Computed values

When dissociation of adsorbed cyclo[CH(CH2CH3)CH2CH2CH2CH2CH2] into cyclo[C(CH2CH3)CH2CH2CH2CH2CH2]* and H* on Mo(321) is calculated with RPBE//rev-vdW-DF2 (remark: the reactant is unbound in this method, so this means little), the intrinsic activation energy of the surface step, from the adsorbed reactant is 0.96 eV. We ran r2SCAN+rVV10//rev-vdW-DF2 on CH3NH2* → CH3NH* + H* on Ru(10-15) (remark: the same calculation in rev-vdW-DF2 missed its lab check) and found that its intrinsic activation energy of the surface step, from the adsorbed reactant is 0.89 eV and its transition-state energy relative to the gas-phase reactant is -0.83 eV.